the C(CCH)CCHCHCH ring adsorbed on Al/Ir-terminated IrAl(110) was studied in rev-vdW-DF2, where its shortest interfacial C–Ir bond, adsorbate C to surface Ir equals 2.07 Å, its shortest interfacial C–Al bond, adsorbate C to surface Al equals 2.21 Å and its r_max(C–C), adsorbate-internal bonds equals 1.52 Å.
Ir(CH₂CHCH₂)₃_ads on iridium (111) was studied in rev-vdW-DF2, where its shortest interfacial C–Ir bond, adsorbate C to surface Ir equals 2.14 Å, its shortest interfacial H–Ir bond, adsorbate H to surface Ir equals 1.92 Å, its length of the longest Ir-C bond within the adsorbed species equals 2.19 Å, its r_max(C–C), adsorbate-internal bonds equals 1.49 Å and its r(C–H) within the adsorbate equals 1.18 Å.